We ran GGA-PBEsol on Na3LaCl6(11-20) surface in R-3 (7.0 Å film) and found that its electron affinity χ is 2.57 eV. When BeCdSe2(010) surface in Pmc2_1 (13.9 Å film) is calculated with HSE, the electron affinity χ is 3.28 eV. We ran r2SCAN+D3(BJ) on InAl3P3Sb(11-20) surface in R3m (6.1 Å film) and found that its electron affinity χ is 4.89 eV. We ran HISS+SOC on Cu2InAlTe4(100) surface in I-4 (12.2 Å film) and found that its electron affinity χ is 3.49 eV. We ran rVV10 on a 2D slab of AgNCO in P2_1/m (1 layer) and found that its electron affinity χ is 4.42 eV. When SnGe4Si(010) surface in Cm (8.2 Å film, hydrogen-capped) is calculated with r2SCAN+D3(BJ), the electron affinity χ is 3.27 eV. When a 2D slab of Hf3Ti2S4Se6 is calculated with rev-vdW-DF2, the electron affinity χ is 5.52 eV. We ran HISS+SOC on AlHfNbO6(100) surface in P4_2nm (9.3 Å film) and found that its electron affinity χ is 4.40 eV. We ran HSE on MgGaNO(100) surface in Pca2_1 (11.2 Å film) and found that its electron affinity χ is 2.81 eV. We ran SOGGA on Mg2CdHgTe4(11-20) surface in P3m1 (11.4 Å film) and found that its electron affinity χ is 3.90 eV. When CsRb4Br5(001) surface in Immm (12.2 Å film) is calculated with SCAN+rVV10, the electron affinity χ is 1.34 eV. We ran HSE on CuBO2(110) surface in I-42d (6.1 Å film) and found that its electron affinity χ is 2.73 eV. We ran MS0 on a (110)-oriented film of Ba2AuSb (about 12 Å thick (on the ordered crystal's own axes), with As for the outermost Sb) and found that its electron affinity χ is 2.23 eV. We ran HSEsol on a 2D slab of Bi2SSeI2 in Pm (3 layers) (remark: doubtful) and found that its electron affinity χ is 4.49 eV. We ran HSE on the (100) surface of InAlAsSb in Pmn21 (6.5 Å film) and found that its electron affinity χ is 4.14 eV. We ran GGA-PBEsol on a sheet of Sn2PtS5Se in Cm (2 layers) (remark: doubtful) and found that its electron affinity χ is 4.75 eV.